When beta-O (+2% biaxial strain in the (0001) plane) is calculated with HSEsol, the net magnetic moment is 1.00 μB per atom.

We ran DFT-r2SCAN on MnPtTe (space group R3m, rhombohedral) and found that its net magnetic moment is 0.00 μB per atom.

When MnCo5Ga2 (space group I4/mmm, tetragonal) (+2% biaxial strain in the (110) plane) is calculated with DFT-PBEsol, the net magnetic moment is 1.12 μB per atom.

When CrSCl (space group Pmmn) (+0.5% biaxial strain in the (001) plane) is calculated with DFT (LDA), the net magnetic moment is 1.00 μB per atom.

When IrCo5Ni4 (space group P3m1, trigonal) is calculated with DFT-r2SCAN, the net magnetic moment is 1.27 μB per atom.

We ran DFT-PBEsol on Zr2FeIr2CoAl2 (space group P-4m2, tetragonal) and found that its net magnetic moment is 0.10 μB per atom.

We ran DFT (LDA) on Pt2Co3 (space group P-3m1, trigonal) and found that its net magnetic moment is 1.25 μB per atom.

We ran DFT-HSE06 on RuTi2O6 (space group P312, trigonal) and found that its net magnetic moment is 0.22 μB per atom.

When Fe5Pt4 (space group I4/mmm, tetragonal) (spins alternating (001) planes) is calculated with TM, the net magnetic moment is 0.00 μB per atom.

We ran rMS-RPBEl on IrNi3 (space group C2/m) and found that its net magnetic moment is 0.56 μB per atom.

We ran DFT-PBEsol on GdMnRuGe2 (space group I-4m2, tetragonal) (+3% biaxial strain in the (001) plane, other dimensions held) and found that its net magnetic moment is 0.88 μB per atom.

We ran r²SCAN+rVV10 on TiCoIrCu (space group P4_222, tetragonal) (on the lattice of TiCoIrAl) (remark: doubtful) and found that its net magnetic moment is 0.29 μB per atom.